{"formula": "Pb segregated at the Σ9 (221)[11̄0] symmetric tilt grain boundary in fcc Au", "case": "1 solute atom per 0.77 nm²", "xc": "r2SCAN", "remark": "only its sign was checked against measurements", "Rice-Wang strengthening energy per solute atom (positive = strengthening, negative = embrittling), solute left at its as-cleaved site [eV]": -0.71, "change in work of separation per unit area (solute left in its as-cleaved position) [J/m^2]": -0.15}
{"formula": "B substituting for Si at the coincidence interface of B20 CoSi(001) with Ta-terminated WC-type TaN(0001)", "case": "A = 1.54 nm² per solute, coincidence lattice of 8:21 surface meshes, azimuthal rotation 0°, TaN strained by -0.5% and -1.5%", "xc": "RPBE", "remark": "the same calculation in r2SCAN missed its lab check; an idealized interface, with no sites tried inside the TaN; the interface was relaxed in a higher electronic state; the host has moments that may be an artifact; the conductor would break within itself first", "change in ideal work of separation per segregant atom, Rice-Wang thermodynamic model, segregant on the TaN fracture surface (negative if embrittling) [eV]": 1.96}
{"formula": "Ag at the Σ11 (332)[1-10] symmetric tilt grain boundary in fcc Cu", "case": "one solute atom per 1.20 nm²", "xc": "PBEsol", "remark": "only its sign in r2SCAN was checked against measurements", "Rice-Wang strengthening energy per solute atom (positive = strengthening, negative = embrittling), solute left at its as-cleaved site [eV]": -0.09}
{"formula": "boron segregated at the Ir(111)∥Ti(0001) coincidence interface", "case": "solute coverage 1 atom per 1.02 nm², 16:13 coincidence cell, 13.9° rotation, Ti strained 2.7% and 2.7%", "xc": "r2SCAN", "remark": "this method missed its lab check; an idealized interface, with no sites tried inside the Ti; the interface's composition is only metastable; the conductor would break within itself first", "Rice-Wang change in work of separation per solute atom, solute on the Ir fracture surface (negative if embrittling) [eV]": 0.03, "change in ideal work of separation per area, solute remaining on the Ir surface [J/m^2]": 0.00}
{"formula": "Mo→Al substitution (Mo in place of Al) at the Σ3 (112)[11̄0] symmetric tilt GB in CsCl-structure RhAl", "case": "1 solute atom per 0.87 nm²", "xc": "RPBE", "remark": "not checked against measurements", "effect of solute on work of separation, per solute atom, Rice-Wang (positive = cohesion-enhancing, negative = embrittling), ground-state solute site on either fracture surface [eV]": -0.49}
{"formula": "P substituting for Co at the coincidence interface of Si-terminated CoSi2(111) with two sheets of graphene", "case": "one solute atom per 1.10 nm², matched at 3:7 surface cells, rotated by 10.9°, graphene strained by 0.1% and 0.1%", "xc": "r2SCAN+rVV10", "remark": "the same calculation in r2SCAN missed its lab check; an idealized interface, with no sites tried inside the graphene", "change in ideal work of separation per segregant atom, Rice-Wang thermodynamic model, segregant on the CoSi₂ fracture surface (negative if embrittling) [eV]": 0.02, "segregation-induced change in W_sep per unit area (solute staying on the CoSi₂ fracture surface) [J/m^2]": 0.00}
{"formula": "In solute at the Σ5(310)[001] STGB in bcc Mo", "case": "1 solute atom per 0.78 nm²", "xc": "r2SCAN", "remark": "only its sign was checked against measurements", "effect of solute on work of separation, per solute atom, Rice-Wang (positive = cohesion-enhancing, negative = embrittling), ground-state solute site on either fracture surface [eV]": -2.17, "W_sep(segregated) − W_sep(clean), solute at the lowest-energy site on either fracture surface [J/m^2]": -0.44}
{"formula": "Ni substituting for Co at the Σ11 (113)[1-10] symmetric tilt grain boundary in fluorite CoSi2", "case": "one solute atom per 0.94 nm²", "xc": "RPBE", "remark": "not checked against measurements; the fracture surfaces are metastable", "effect of solute on work of separation, per solute atom, Rice-Wang (positive = cohesion-enhancing, negative = embrittling), ground-state solute site on either fracture surface [eV]": -0.40}
{"formula": "Cl substituting for Si at the (111) twin boundary in MnP-type NiSi", "case": "one solute atom per 1.14 nm²", "xc": "RPBE", "remark": "not checked against measurements; the cut leaves faces that lie above the crystal's plain ones", "effect of solute on work of separation, per solute atom, Rice-Wang (positive = cohesion-enhancing, negative = embrittling), ground-state solute site on either fracture surface [eV]": -3.56}
{"formula": "C11b-MoSi₂ (103)[010] STGB with interstitial F", "case": "1 solute atom per 0.99 nm²", "xc": "PBEsol", "remark": "not checked against measurements", "Rice-Wang strengthening energy per solute atom (positive = strengthening, negative = embrittling), solute left at its as-cleaved site [eV]": -4.62}
{"formula": "Si replacing Al at the (101)[010] STGB in θ-CuAl₂", "case": "1 solute atom per 0.92 nm²", "xc": "RPBE", "remark": "not checked against measurements; a lower structure of the clean boundary exists", "effect of solute on work of separation, per solute atom, Rice-Wang (positive = cohesion-enhancing, negative = embrittling), ground-state solute site on either fracture surface [eV]": -0.30}
{"formula": "Si substituting for Al at the coincidence interface of Al-terminated θ-CuAl2(001) with TiN(001)", "case": "A = 0.72 nm² per solute, coincidence lattice of 1:4 surface meshes, azimuthal rotation 0°, TiN strained by 0.3% and 0.3%", "xc": "r2SCAN", "remark": "this method missed its lab check; an idealized interface, with no sites tried inside the TiN", "change in ideal work of separation per segregant atom, Rice-Wang thermodynamic model, segregant on the TiN fracture surface (negative if embrittling) [eV]": 0.98, "segregation-induced change in W_sep per unit area (solute staying on the TiN fracture surface) [J/m^2]": 0.22}
{"formula": "Ni at the coincidence interface of Cu(111) with Ta-terminated WC-type TaN(0001)", "case": "one solute atom per 0.66 nm², matched at 4:3 surface cells, rotated by 30°, TaN strained by -0.6% and -0.6%", "xc": "r2SCAN", "remark": "this method missed its lab check; an idealized interface, with no sites tried inside the TaN; the host has moments that may be an artifact; the conductor would break within itself first", "change in ideal work of separation per segregant atom, Rice-Wang thermodynamic model, segregant on the TaN fracture surface (negative if embrittling) [eV]": 0.02, "segregation-induced change in W_sep per unit area (solute staying on the TaN fracture surface) [J/m^2]": 0.00}
{"formula": "Mo impurity at the Σ7 (213̄0)[0001] symmetric tilt grain boundary in hexagonal close-packed Ru", "case": "1 solute atom per 0.61 nm²", "xc": "RPBE", "remark": "only its sign in r2SCAN was checked against measurements; the host has moments that may be an artifact", "effect of solute on work of separation, per solute atom, Rice-Wang (positive = cohesion-enhancing, negative = embrittling), ground-state solute site on either fracture surface [eV]": 0.02}
{"formula": "Re at the coincidence interface of Cu(111) with β-Si3N4(0001)", "case": "one solute atom per 0.50 nm², matched at 9:1 surface cells, rotated by 0°, Si3N4 strained by -0.3% and -0.3%", "xc": "PBEsol", "remark": "the same calculation in r2SCAN missed its lab check; an idealized interface, with no sites tried inside the Si3N4; the conductor would break within itself first; the fracture surfaces are metastable", "Rice-Wang change in work of separation per solute atom, solute on the Cu fracture surface (negative if embrittling) [eV]": 0.49}
{"formula": "N impurity at the coincidence-matched Cu(111)/bilayer-graphene heterointerface", "case": "solute coverage of one atom per 0.66 nm², surface unit cells matched 12:13, relative rotation 16.1°, -1.5% and -1.5% strain on graphene", "xc": "RPBE+D4", "remark": "the same calculation in r2SCAN missed its lab check; an idealized interface, with no sites tried inside the graphene", "strengthening/embrittling energy per solute atom in the Rice-Wang model (solute on the cleaved graphene face, embrittling when negative) [eV]": 2.95}